{"compound": "orthorhombic Cu2Na4PSb", "space_group": "No. 38", "method": "DFT-LDA", "hole mass (harmonic mean over directions) [m_e]": 0.459}
{"compound": "monoclinic Zn2CdRbKSe4", "space_group": "No. 8", "method": "r2SCAN+D4", "remark": "doubtful", "hole mass (harmonic mean over directions) [m_e]": 0.767}